Calculated properties

Q: What does r²SCAN give for WNiP in P-62m?
A: The field gradient Vzz (W) is -17.5 ×10²¹ V/m², the field gradient's asymmetry (W) is 0.95, the field gradient Vzz (Ni) is 0.44 ×10²¹ V/m², the field gradient's asymmetry (Ni) is 0.69, the quadrupole coupling size (Ni) is 1.73 MHz and the highest NQR line (Ni) is 0.930 MHz.

Q: What does r²SCAN give for ScHf2Cu4Ge4 in Immm?
A: The electrons per atom (filled shells, Ge 4s) is 1.4, the band centre from the Fermi level (filled shells, Ge 4s) is -9.89 eV, the electrons per atom (filled shells, Ge 4p) is 3.3 and the band centre from the Fermi level (filled shells, Ge 4p) is -4.03 eV.

Q: What does r²SCAN give for orthorhombic CrNi2Rh3 in Cmmm?
A: The states at the Fermi level per eV per atom of its element (Cr 3d) is 0.88, the states at the Fermi level per eV per atom of its element (Ni 3d) is 1.04 and the states at the Fermi level per eV per atom of its element (Rh 4d) is 0.80.

Task: estimate the r²SCAN result for TlBaClF4 in C2/m.
Answer: energy above hull 116 meV/atom, cohesive energy 3.93 eV/atom, density 4.37 g/cm³ and formation energy with spin-orbit coupling -2.644 eV/atom